Calculated properties

PBEsol+DMFT run on AlMn2Cr in P4/mmm, No. 123, Ga_Al, 25% Ga-doped finished: highest long-lived on-site d-electron moment in the paramagnetic (PM) phase = 3.004 μ_B, largest instantaneous d-shell magnetic moment = 3.376 μ_B
r²SCAN run on Si8P7N in Cm, No. 8 (remark: doubtful: the cell and its end members may not have kept one structure) finished: formation energy referenced to the Pnnm phases of SiN and SiP = 79.30 meV atom⁻¹
GGA-PBEsol run on (10-10)-oriented CoW surface in R-3m, No. 166, d_slab = 3.9 Å finished: surface energy γ = 3.03 J/m^2
rev-vdW-DF2 run on GeSSe in P21/c, sheet, 1 layer finished: formation enthalpy = -0.24 eV per atom
r2SCAN+rVV10 run on (11-20)-oriented AcCsS2 surface in R-3m, No. 166, d_slab = 8.9 Å finished: surface energy γ = 0.71 J/m^2
HSE run on (110)-oriented AlGaNAs surface in Pmn21, No. 31, d_slab = 12.6 Å finished: electron affinity (EA) = 5.01 eV
r²SCAN run on Pt9AlSn2 in P4/mmm, neutral Sn vacancy, 24-atom cell finished: density of states within about 0.4 eV of the Fermi energy = 0.606 states/eV per atom
r2SCAN+D3(BJ)-ATM run on In7P3As4 in R3, Te substituting for As (site 2 of 2), 1 in 8 (remark: doubtful: it includes the strain energy of another functional's geometry) finished: substitutional energy = 0.48 eV
rev-vdW-DF2 run on Hf2Ta2SSe7 in P3m1, neutral Se vacancy (site 4 of 7), 36-atom cell, from the pure elements (remark: doubtful: it includes the strain energy of another functional's geometry) finished: formation energy = 3.60 eV
r²SCAN run on In8NiSc2 in P4/mmm, No. 123, neutral V_Sc, 33-atom supercell finished: mean outward relaxation of the nearest neighbours around the defect = -0.056 Å, max. displacement of host atoms = 0.082 Å
rev-vdW-DF2 run on TaSe2H in R3m, No. 160, neutral V_H, 28-atom supercell (remark: doubtful: the moment doesn't fit the electron count, so bands are partly filled on this k-mesh) finished: net spin magnetic moment per cell = 0.802 μ_B, maximum atom-resolved spin moment = 0.141 μ_B
GGA-PBEsol run on (11-20)-oriented BiMgBaH surface in P3m1, No. 156, d_slab = 9.6 Å finished: electron affinity (EA) = 2.85 eV
r²SCAN run on (110)-oriented Zn2HfSc surface in P4/mmm, No. 123, d_slab = 9.2 Å finished: density of states within about 0.2 eV of the Fermi energy = 0.861 states/eV per atom
GGA-PBEsol run on Al2Ru3La5 in I213, No. 199, neutral Al_i, vs. pure elements, 40 atoms/cell (remark: doubtful) finished: formation energy = 1.73 eV
LDA run on antimony triselenide (Sb2Se3) in P21/m, No. 11, (010) surface plane, d_slab = 6.0 Å finished: electron affinity (EA) = 4.88 eV; vs measured: Sb2Se3 (Pnma): electron affinity = 4.15 eV
rVV10 run on NbSe in P-6m2 finished: density of states within about 0.4 eV of the Fermi energy = 0.776 states/eV per atom
MACE-MPA-0 (machine-learned potential) run on PbSn2TeO4Br2 in Amm2, No. 38 finished: Θ_D (elastic) = 201.0 K
r²SCAN run on VMgO2 in I41/amd, No. 141, Na_Mg, substituted fraction x = 1/8 (remark: doubtful) finished: net spin magnetic moment per cell = 0.447 μ_B, maximum atom-resolved spin moment = 2.256 μ_B
HSE run on SrTiO3 in R-3c, neutral O vacancy, 40-atom cell finished: calculated largest energy gap near the Fermi level = 2.063 eV, calculated HOMO-LUMO gap = 0.000 eV, maximum atom-resolved spin moment = 0.163 μ_B; vs measured: undoped SrTiO3 (Pm-3m): band gap = 3.2 eV (bulk)
GGA-PBEsol run on Cd4SSe2Te in I-42m, No. 121 finished: hole effective mass (harmonic mean over directions) = 0.168 mₑ, Hill shear modulus = 15.54 GPa, Hill-averaged Young's modulus = 42.33 GPa, second-order elastic constant C11 = 63.20 GPa, second-order elastic constant C12 = 45.04 GPa
GGA-PBEsol run on CoCrTi2 in P4/mmm, No. 123 (remark: without LO-TO splitting) finished: highest Γ-point phonon frequency = 327 cm^-1
PET-OMat-S+D3(BJ) (machine-learned potential) run on CeRu4P12 in Im-3, neutral Ru vacancy, 34-atom cell, from the pure elements finished: formation energy = 5.14 eV
HISS run on W3Ta in Immm, No. 71 finished: calculated bandgap = 0.00 eV
SCAN+rVV10 run on Nb2SbO7F in Cmmm, No. 65 finished: hole effective mass (harmonic mean over directions) = 2.177 mₑ
HSE run on cubic double perovskite strontium aluminum niobate, Sn_Nb, substituted fraction x = 1/4 (remark: doubtful: the k-mesh, or the interpolation on it, may be too coarse) finished: calculated largest energy gap near the Fermi level = 4.242 eV, net spin magnetic moment per cell = 0.500 μ_B
PET-OMat-S (machine-learned potential) run on MgMoRh2 in P4/mmm, neutral Rh vacancy, 32-atom cell, from the pure elements finished: formation energy = 2.46 eV
HSE run on Sn2Ge6Se7Te in Pm, No. 6, neutral V_Se (site 4 of 7), 32-atom supercell finished: calculated largest energy gap near the Fermi level = 0.487 eV, calculated HOMO-LUMO gap = 0.487 eV
TM run on AlIn2Sb3 in Pmmn, No. 59, neutral V_In (site 2 of 2), 24-atom supercell finished: density of states within about 0.4 eV of the Fermi energy = 0.414 states/eV per atom
r2SCAN+rVV10 run on Ag2CoSc6 in Amm2, No. 38, neutral V_Sc (site 4 of 4), 27-atom supercell finished: density of states within about 0.4 eV of the Fermi energy = 1.204 states/eV per atom
r²SCAN run on Co3Ni in R-3m finished: calculated bandgap = 0.00 eV
vdW-DF2 run on magnesium aluminum oxide (MgAl2O4) in I41/amd, No. 141 finished: calculated largest energy gap near the Fermi level = 5.745 eV, calculated HOMO-LUMO gap = 5.745 eV
GGA-PBEsol run on TiZr3Hf4O4 in Cm, No. 8 finished: density of states within about 0.4 eV of the Fermi energy = 0.354 states/eV per atom, formation energy referenced to the P2/m phases of HfTiO and HfZrO = 11.04 meV atom⁻¹